crystal & symmetry & method & remark & mixing energy relative to ZrC and HfC in the Fm3̄m structure [meV/atom] \\
\hline
Hf3ZrC4 & Pm-3m & PBE & doubtful: it includes the strain energy of another functional's geometry & 0.613 \\